r2SCAN+rVV10 predicts that non-crystalline Ge0.4As0.13Te0.16S0.31 (remark: a learned potential made the glass; this method failed its lab check; its conductivities tend to be low) has a diffuson thermal conductivity (Allen-Feldman) at 300 K of 0.185 W/(m K) and an α(300 K) of 0.129 mm²/s. r2SCAN+rVV10 gives non-crystalline In0.84Si0.1Sn0.06O1.58 (remark: a learned potential made the glass; this method failed its lab check; its conductivities tend to be low) a 100 K thermal conductivity by the Allen-Feldman (AF) method of 0.425 W/(m K), a 150 K thermal conductivity by the Allen-Feldman (AF) method of 0.551 W/(m K), a 200 K thermal conductivity by the Allen-Feldman (AF) method of 0.636 W/(m K), a 250 K thermal conductivity by the Allen-Feldman (AF) method of 0.693 W/(m K), a 400 K thermal conductivity by the Allen-Feldman (AF) method of 0.780 W/(m K) and a 500 K thermal conductivity by the Allen-Feldman (AF) method of 0.805 W/(m K).